Computed values

ZrTa2Si6 (C222) by r2SCAN meta-GGA -> density of states within about 0.2 eV of the Fermi level 0.214 states/eV per atom
GaMn2B(010) surface (No. 31), 19.4 Å thick by DFT (PBEsol) -> density of states within about 0.2 eV of the Fermi level 0.647 states/eV per atom, spin polarisation near the Fermi level 10.90 %, largest spin moment on one atom 2.665 μB
WC-type molybdenum monophosphide(11-20) surface, 4.9 Å thick by optB88-vdW (remark: doubtful) -> density of states within about 0.2 eV of the Fermi level 0.413 states/eV per atom
MnP-type palladium monosilicide(001) surface, 15.2 Å thick by r²SCAN+rVV10+SOC -> density of states within about 0.2 eV of the Fermi level 0.352 states/eV per atom
Mo2WNb (No. 35) by DFT (PBEsol) -> density of states within about 0.2 eV of the Fermi level 0.479 states/eV per atom, mean Fermi velocity 6.906 10⁵ m/s
ThCr2Si2-type Pd2LaAs2(100) surface, 8.5 Å thick by RPBE (remark: doubtful) -> density of states within about 0.2 eV of the Fermi level 0.498 states/eV per atom
SnNi2Sc2 (No. 127) by DFT (PBEsol) -> density of states within about 0.2 eV of the Fermi level 0.658 states/eV per atom
Ba2Ca5 (C2/m), (100) surface, 6.6 Å film by DFT (PBEsol) -> density of states within about 0.2 eV of the Fermi level 1.712 states/eV per atom